Calculated properties

| Crystal | Symmetry | System | Theory | Result | measured |
|---|---|---|---|---|---|
| CaNb2CN2 | #164 | - | r2SCAN with the coupling to phonons | Sommerfeld coefficient γ (r2SCAN, SOC-corrected where applicable) 4.76 mJ/(mol K²) | - |
| Rb3Ca2Mo2O8(AsO4) | C2/c | temperature: 300 | HSE06 | lattice thermal conductivity along the most conductive direction at 300 K from the Boltzmann transport equation with HSE06 1.09 W/mK; mean phonon thermal conductivity κph at 300 K for isotopically pure material (Boltzmann transport, HSE06) 0.87 W/mK; relative weight of the four-phonon channel in the scattering of phonons that carry heat, from HSE06-based Boltzmann transport at 300 K 27.9 %; phonon mean-free-path at a normalised accumulated thermal conductivity of 0.5 at 300 K (Peierls–Boltzmann equation, HSE06) 5.0 nm; HSE06 lattice thermal conductivity in the a direction at 300 K from the phonon BTE 0.94 W/mK; lattice contribution to the thermal conductivity along b at 300 K (Boltzmann transport, HSE06 hybrid functional) 0.68 W/mK | - |
| (11-22)-oriented HfBeGe surface | #187 | - | PBEsol | work function Φ 4.36 eV | - |
| BP | #160 | - | r2SCAN | clamped-ion permittivity ε∞ computed with the r2SCAN functional 8.76 | BP (F-43m): electronic permittivity 7.8 (300 K) |
| Ag2CdNiO4 | #13 | temperature: 600, bands: hse06, carriers: electrons, doping: 19 | strained cells' levels (r2SCAN, without spin-orbit coupling) | deformation potential Ξ of the conduction band 2.3 eV | - |
| RhIr2V3O12 | Imm2 | - | r2SCAN+U | total magnetic moment per atom 0.00 μB/atom | - |
| rhombohedral perovskite BiAlO3 | - | - | r2SCAN | V/N 11.1 Å3/atom | - |
| Ba3Tb4O9 | #4 | - | r2SCAN | modulus of rigidity 48 GPa; tensile modulus 126 GPa | - |
| NaBiTeSe | #160 | temperature: 900, bands: hse06, carriers: holes, doping: 19 | perturbation theory (r2SCAN) | high-frequency dielectric constant used as input to AMSET 10.7 | - |
| CaTi2O4 | #63 | - | r2SCAN, from the optical spectrum | plasma frequency of the Drude term 2.01 eV | - |
| (112)-oriented CeZr2GeO8 surface | #121 | - | r2SCAN | γ_surf 1.30 J/m2 | - |
| Al2SiO5 | #58 | temperature: 600 | Boltzmann equation in PET-MAD, on a structure that the potential relaxed and DFT didn't | average lattice thermal conductivity at 600 K from the Boltzmann transport equation with a machine-learned potential 5.18 W/mK; maximum directional lattice thermal conductivity κ_lat at T = 600 K (BTE with MLIP force constants) 6.32 W/mK; smallest eigenvalue of κ_lat (ML potential, phonon BTE, T = 600 K) 3.87 W/mK; lattice thermal conductivity anisotropy ratio κ_max/κ_min at 600 K (BTE, machine-learned potential) 1.63; directionally averaged lattice thermal conductivity κL of the isotopically pure crystal at 600 K from the phonon BTE with an ML potential 5.18 W/mK; phonon ⟨Γ/ω⟩ at 600 K (MLIP, BTE) 3.84 % | - |